Simulation summary

Crystal; Case; Method; Remark; Result
Cl-covered In0.5Ga0.5As(110) at a coverage of 5.5 Cl atoms/nm², starting from the clean surface; reaction Cl(g) → Cl(surface), 1.46 nm² cell; rev-vdW-DF2//r²SCAN+rVV10; "r2SCAN+rVV10 missed its lab check on metals; a rebuilt layer, which a real surface needn't reach; the alloy is an ordered stand-in"; mean energy change of the reaction on going from zero to this coverage -3.18 eV
rearranged hydroxyl-terminated (OH) hexagonal La2O3(0001) slab after HCl adsorption at 6.7 molecules nm⁻²; reaction HCl(g) → HCl(surface, split or whole), 1.20 nm² cell; rev-vdW-DF2//r²SCAN+rVV10; "not checked against measurements; a rebuilt layer, which a real surface needn't reach"; mean reaction energy between 5.0 nm⁻² and this coverage -1.52 eV
S adsorbed on clean Rh(111), coverage 4.0 nm⁻²; reaction S(g) → S(surface), 0.75 nm² cell; RPBE//r²SCAN+rVV10; "r2SCAN+rVV10 missed its lab check; r2SCAN+rVV10's magnetism here may be an artefact"; mean energy change of the reaction on going from zero to this coverage -4.86 eV
O adsorbed on clean Nb(110), coverage 1.1 nm⁻²; reaction 1/2 O2(g) → O(surface), 0.92 nm² cell; rev-vdW-DF2//r²SCAN+rVV10; r2SCAN+rVV10 missed its lab check; mean energy change of the reaction on going from zero to this coverage -4.87 eV
initially bare ZrN(100), after adsorbing 4.8 I per nm²; reaction 1/2 I2(g) → I(surface), 0.84 nm² cell; rev-vdW-DF2//r²SCAN+rVV10; not checked against measurements; "mean energy change of the reaction on going from zero to this coverage -2.17 eV; mean reaction energy between 2.4 nm⁻² and this coverage -2.00 eV"
reconstructed, F-bearing fluorinated wurtzite ZnO(10-10) after substitution of F for O (3.0 O sites per nm², 2 F per site); reaction O(surface) + F2(g) → 2 F(surface) + 1/2 O2(g), 1.34 nm² cell; RPBE//r²SCAN+rVV10; "not checked against measurements; a rebuilt layer, which a real surface needn't reach"; mean energy change of the reaction on going from zero to this coverage -3.30 eV
O adsorbed on clean Pd(111), coverage 15.3 nm⁻²; reaction O(g) → O(surface), 0.79 nm² cell; r²SCAN+rVV10; "this method missed its lab check; a rebuilt layer, which a real surface needn't reach; its electronic state is in doubt; r2SCAN+rVV10's magnetism here may be an artefact"; mean energy change of the reaction on going from zero to this coverage -3.76 eV
Ge(110):H, one H on each top Ge atom, after substituting Cl for 6.6 H per nm²; reaction H(surface) + HCl(g) → Cl(surface) + H2(g), 1.36 nm² cell; r²SCAN+rVV10; this method missed its lab check on metals; "mean energy change of the reaction on going from zero to this coverage -0.58 eV; mean reaction energy between 4.4 nm⁻² and this coverage -0.36 eV"
α-quartz SiO2(10-10) with 7.6 vicinal silanols per nm², after adsorbing 4.6 HCl per nm²; reaction HCl(g) → HCl(surface, split or whole), 1.31 nm² cell; rev-vdW-DF2//r²SCAN+rVV10; not checked against measurements; "mean energy change of the reaction on going from zero to this coverage -0.40 eV; mean reaction energy between 3.1 nm⁻² and this coverage -0.40 eV"
surface-hydroxylated (111)-oriented MgO with 13.1 OH/nm² in bridging positions, modified by adsorption of 8.7 HCl/nm²; reaction HCl(g) → HCl(surface, split or whole), 0.92 nm² cell; rev-vdW-DF2//r²SCAN+rVV10; "not checked against measurements; a rebuilt layer, which a real surface needn't reach"; "mean energy change of the reaction on going from zero to this coverage -0.75 eV; mean reaction energy between 6.6 nm⁻² and this coverage -0.60 eV"
I-covered InP(110) at a coverage of 4.1 I atoms/nm², starting from the clean surface; reaction 1/2 I2(g) → I(surface), 1.47 nm² cell; RPBE//r²SCAN+rVV10; "r2SCAN+rVV10 missed its lab check on metals; a rebuilt layer, which a real surface needn't reach"; "mean energy change of the reaction on going from zero to this coverage -0.90 eV; mean reaction energy between 2.7 nm⁻² and this coverage -0.86 eV"
F-covered GaAs(110) at a coverage of 13.3 F atoms/nm², starting from the clean surface; reaction HF(g) → F(surface) + 1/2 H2(g), 1.35 nm² cell; r²SCAN+rVV10; "this method missed its lab check on metals; a rebuilt layer, which a real surface needn't reach"; mean energy change of the reaction on going from zero to this coverage -0.73 eV
TiO2-terminated tetragonal SrTiO3(001), initially bare, with 0.8 O per nm² each replaced by 2 Cl; reaction O(surface) + 2 HCl(g) → 2 Cl(surface) + H2O(g), 1.21 nm² cell; HSE06//r²SCAN+rVV10; not checked against measurements; mean energy change of the reaction on going from zero to this coverage -1.94 eV
(2×2)-O/Ir(111) (¼ ML, fcc hollow) after adsorption of 3.9 F per nm²; reaction HF(g) → F(surface) + 1/2 H2(g), 1.02 nm² cell; rev-vdW-DF2//r²SCAN+rVV10; r2SCAN+rVV10 missed its lab check; mean energy change of the reaction on going from zero to this coverage 0.22 eV
HCl/Si(111)-(2×2) (adatoms plus rest atoms) at 0.7 HCl nm⁻², from the clean surface; reaction HCl(g) → HCl(surface, split or whole), 1.53 nm² cell; r²SCAN+rVV10; "this method missed its lab check on metals; a rebuilt layer, which a real surface needn't reach"; mean energy change of the reaction on going from zero to this coverage -3.07 eV
Cl adsorbed on clean Ta(110), coverage 13.0 nm⁻²; reaction 1/2 Cl2(g) → Cl(surface), 0.92 nm² cell; r²SCAN+rVV10; this method missed its lab check; "mean energy change of the reaction on going from zero to this coverage -2.93 eV; mean reaction energy between 9.8 nm⁻² and this coverage -1.52 eV"
initially bare β-Si3N4(10-10), after adsorbing 2.3 HBr per nm²; reaction HBr(g) → HBr(surface, split or whole), 1.32 nm² cell; rev-vdW-DF2//r²SCAN+rVV10; "not checked against measurements; a rebuilt layer, which a real surface needn't reach"; "mean energy change of the reaction on going from zero to this coverage -4.08 eV; mean reaction energy between 1.5 nm⁻² and this coverage -4.17 eV"
initially clean rutile GeO2(110) with 5.6 O atoms per nm² each replaced by 2 Cl atoms; reaction O(surface) + 2 HCl(g) → 2 Cl(surface) + H2O(g), 1.07 nm² cell; rev-vdW-DF2//r²SCAN+rVV10; "not checked against measurements; a rebuilt layer, which a real surface needn't reach; sensitive to the slab's thickness"; "mean energy change of the reaction on going from zero to this coverage -0.64 eV; mean reaction energy between 3.7 nm⁻² and this coverage -0.60 eV"
initially bare Mo(211), after adsorbing 2.1 S per nm²; reaction H2S(g) → S(surface) + H2(g), 0.97 nm² cell; RPBE//r²SCAN+rVV10; "r2SCAN+rVV10 missed its lab check; r2SCAN+rVV10's magnetism here may be an artefact"; mean energy change of the reaction on going from zero to this coverage -2.30 eV
I adsorbed on clean W(110), coverage 4.7 nm⁻²; reaction I(g) → I(surface), 0.85 nm² cell; r²SCAN+rVV10; this method missed its lab check; mean energy change of the reaction on going from zero to this coverage -3.76 eV
rearranged, initially bare m-ZrO2(001) slab with O replaced at an areal density of 5.6 nm⁻² by 2 Cl per O; reaction O(surface) + Cl2(g) → 2 Cl(surface) + 1/2 O2(g), 1.07 nm² cell; RPBE//r²SCAN+rVV10; "not checked against measurements; a rebuilt layer, which a real surface needn't reach"; mean energy change of the reaction on going from zero to this coverage -0.14 eV
initially clean α-Al2O3(0001) slab in which 5.1 oxygen atoms per nm² have each been exchanged for 2 Cl; reaction O(surface) + 2 HCl(g) → 2 Cl(surface) + H2O(g), 1.37 nm² cell; r²SCAN+rVV10; "not checked against measurements; a rebuilt layer, which a real surface needn't reach"; mean reaction energy between 2.9 nm⁻² and this coverage 0.16 eV
initially bare Cu2O(111), after adsorbing 4.8 HCl per nm²; reaction HCl(g) → HCl(surface, split or whole), 1.24 nm² cell; r²SCAN+rVV10; "not checked against measurements; a rebuilt layer, which a real surface needn't reach"; "mean energy change of the reaction on going from zero to this coverage -1.82 eV; mean reaction energy between 2.4 nm⁻² and this coverage -1.59 eV"
GaN(10-10), with one NH2 on each top Ga and one H on each top N, after adsorbing 6.1 HCl per nm²; reaction HCl(g) → HCl(surface, split or whole), 0.99 nm² cell; HSE06//r²SCAN+rVV10; not checked against measurements; "mean energy change of the reaction on going from zero to this coverage -1.25 eV; mean reaction energy between 4.1 nm⁻² and this coverage -0.89 eV"
diamond(111), with one H on each top C atom, after adsorbing 18.3 O per nm²; reaction 1/2 O2(g) → O(surface), 0.88 nm² cell; RPBE//r²SCAN+rVV10; r2SCAN+rVV10 missed its lab check on metals; "mean energy change of the reaction on going from zero to this coverage -0.92 eV; mean reaction energy between 9.1 nm⁻² and this coverage -0.50 eV"
initially clean monoclinic HfO2(-111) with 6.9 O per nm² each replaced by 2 Br; reaction O(surface) + 2 HBr(g) → 2 Br(surface) + H2O(g), 1.31 nm² cell; RPBE//r²SCAN+rVV10; "not checked against measurements; a rebuilt layer, which a real surface needn't reach"; "mean energy change of the reaction on going from zero to this coverage -0.03 eV; mean reaction energy between 5.3 nm⁻² and this coverage 0.60 eV"
HCl/anatase-TiO2(101) (coverage 7.8 nm⁻², clean starting surface); reaction HCl(g) → HCl(surface, split or whole), 1.16 nm² cell; rev-vdW-DF2//r²SCAN+rVV10; "not checked against measurements; a rebuilt layer, which a real surface needn't reach"; "mean energy change of the reaction on going from zero to this coverage -0.83 eV; mean reaction energy between 5.2 nm⁻² and this coverage -0.36 eV"
formerly bare VN(100) after exchanging 3.0 N per nm² for Cl at 3 Cl per N; reaction N(surface) + 3 HCl(g) → 3 Cl(surface) + NH3(g), 0.67 nm² cell; rev-vdW-DF2//r²SCAN+rVV10; "not checked against measurements; a rebuilt layer, which a real surface needn't reach; its electronic state is in doubt"; "mean energy change of the reaction on going from zero to this coverage -2.32 eV; mean reaction energy between 1.5 nm⁻² and this coverage -2.34 eV"
rearranged form of bare C54-TiSi2(001), after adsorbing 5.1 F per nm²; reaction 1/2 F2(g) → F(surface), 1.57 nm² cell; rev-vdW-DF2//r²SCAN+rVV10; "not checked against measurements; a rebuilt layer, which a real surface needn't reach"; "mean energy change of the reaction on going from zero to this coverage -4.45 eV; mean reaction energy between 3.8 nm⁻² and this coverage -4.40 eV"
pristine p(2×2)-reconstructed Si0.5Ge0.5(100) slab with tilted dimers after O adsorption at 0.8 per nm²; reaction O(g) → O(surface), 1.23 nm² cell; RPBE//r²SCAN+rVV10; "r2SCAN+rVV10 missed its lab check on metals; a rebuilt layer, which a real surface needn't reach; one random arrangement of the alloy"; mean energy change of the reaction on going from zero to this coverage -6.10 eV
F-covered cubic TaN(100) at a coverage of 7.8 F atoms/nm², starting from the clean surface; reaction F(g) → F(surface), 0.77 nm² cell; rev-vdW-DF2//r²SCAN+rVV10; "not checked against measurements; r2SCAN+rVV10's magnetism here may be an artefact; the starting surface has a lower form"; mean energy change of the reaction on going from zero to this coverage -5.63 eV
initially bare HfN(100), after adsorbing 4.9 F per nm²; reaction F(g) → F(surface), 0.81 nm² cell; r²SCAN+rVV10; "not checked against measurements; r2SCAN+rVV10's magnetism here may be an artefact"; mean energy change of the reaction on going from zero to this coverage -6.36 eV